formula	symmetry	case	theory	result	lab value
InB₅N₆	No. 8	-	DFT (PBE)	calculated lowest direct bandgap 0.367 eV	-
HgZn₃Se₂Te₂	No. 156	+3% biaxial strain in the (0001) plane	HSE06+D3(BJ)	calculated lowest direct bandgap 0.537 eV	-
HfPtS₂Te₂	-	2D form, +3% uniaxial strain in its plane, at right angles to a shortest lattice vector, other dimensions held	DFT (PBE)	calculated band gap 0.00 eV	-
Th2Ga	I4/mcm	-	r2SCAN meta-GGA	lowest zone-center optical phonon frequency (negative if imaginary) 47.28 cm⁻¹	-
hexagonal BN	-	+1% biaxial strain in the (0001) plane	BLYP	calculated band gap 3.49 eV	unstrained BN (hexagonal, P63/mmc): band gap 6.4 eV (approximate)
Fe₅Co₄Pd	No. 123	-1% biaxial strain in the (001) plane	DFT (PBE)	relative change in the (001) interplanar spacing 1.371 %	-
Cu2Nb3S6Te	Amm2	-	PET-OMAD-S (machine-learned potential)	cell volume per atom 18.3 Å³/atom	-
HfZr3N4	C2/m	+2.4% uniaxial strain along [100]	DFT (PBEsol)	maximum first-shell bond length around hafnium 2.285 Å; mean ε_trans -0.680 %	-